Calculated properties

* HfSSe (S-Hf-Se from the bottom) on HfSe2 bilayer in AbC CbA stacking, stacking sequence read from the bottom up, capital letters denote anions, lattice-matched by strain: HSE06-D3(BJ) on r2SCAN+rVV10 geometries (remark: not checked against measurements; sensitive to the layer spacing, which this method didn't relax) stacking energy with respect to AbC AcB 105.25 meV per unit cell
* bilayer of HfSSe (S-Hf-Se from the bottom) in AbC BaC stacking, stacking listed bottom to top, anions in uppercase: HSE06-D3(BJ) on r2SCAN+rVV10 geometries (remark: not checked against measurements; sensitive to the layer spacing, which this method didn't relax) stacking energy with respect to AbC AcB -2.74 meV per unit cell
* AbC BaC-stacked SnSSe on ZrS2, with SnSSe ordered Se-Sn-S from the bottom, stacking sequence read from the bottom up, capital letters denote anions, lattice-matched by strain: optB86b-vdW (remark: not checked against measurements; sensitive to the choice of valence shells) stacking energy with respect to AbC AcB 16.10 meV per unit cell, vdW gap d_vdW (atomic plane to atomic plane) 3.091 Å